{"compound": "amorphous InGaZnO4", "system": "In atom (with a share of the trapped electrons; neighbours O at 2.09, 2.12 and 2.19 Å; nearest metal Zn at 2.65 Å; 1.49 Å from the defect) at an O vacancy (charge 0; the missing O was bonded to 1 In and 3 Zn; nearest metals In at 1.5 Å, Zn at 2.0 Å, Zn at 2.1 Å, Zn at 2.2 Å and Ga at 3.9 Å)", "method": "LAK ΔSCF on r2SCAN geometries", "remark": "not checked against measurements; a learned potential made the glass", "In 3d core-level shift (CLS) from the mean In binding energy in the pristine film [eV]": -0.29}